[r2SCAN meta-GGA] AlGaSTeSe [P1, #1], -0.5% (100) biaxial strain: CBM effective mass = 0.33 mₑ